DFT-r2SCAN predicts that the MoW6 (32-51) surface (R-3) has a surface energy per unit area of 3.72 J m⁻².
r2SCAN+rVV10 predicts that the (110) surface of NbV3C2 (Imma) has a surface energy per unit area of 2.95 J m⁻².
r2SCAN+rVV10 gives the RuTa4 (210) surface (I4/m) a surface energy per unit area of 3.12 J m⁻².
DFT-r2SCAN predicts that the AsCa8O38Ta11 (20-1) surface (P2) (remark: perhaps lowered by a distortion) has a surface energy per unit area of 1.00 J m⁻².
DFT-r2SCAN predicts that the IrSi3Th (112) surface (I4mm) has a surface energy per unit area of 1.40 J m⁻².
r2SCAN+rVV10 gives the (311) surface of AuSb (Fm-3m) a surface energy per unit area of 0.83 J m⁻².
DFT-r2SCAN predicts that the (11-20) surface of HgCdO2 (R-3m) has a surface energy per unit area of 0.57 J m⁻².
DFT-r2SCAN gives the Ga2LiZr (311) surface (P4/mmm) a surface energy per unit area of 1.50 J m⁻².
DFT-r2SCAN predicts that the Na16Rb8Sb7Se32Ta (101) surface (I-42m) has a surface energy per unit area of 0.26 J m⁻².
DFT-r2SCAN predicts that the (30-31) surface of Th2Al3Si (P6/mmm) has a surface energy per unit area of 1.32 J m⁻².
DFT-r2SCAN predicts that the GaGeSe (0001) surface (R-3m) has a surface energy per unit area of 0.03 J m⁻².
DFT-r2SCAN predicts that the (310) surface of MgCr2S4 (Fd-3m) (remark: may be polar) has a surface energy per unit area of 0.93 J m⁻².
DFT-r2SCAN predicts that the Ag2AlSr2 (011) surface (Fdd2) has a surface energy per unit area of 0.64 J m⁻².
r2SCAN+rVV10 gives the Nd5Te7 (20-3) surface (C2/m) a surface energy per unit area of 0.63 J m⁻².
DFT-r2SCAN gives the Co8Ge8RuTe7 (010) surface (P1) (remark: may be polar) a surface energy per unit area of 0.75 J m⁻².
DFT-r2SCAN predicts that the gadolinium ditelluride (112) surface (P4/nmm) has a surface energy per unit area of 0.40 J m⁻².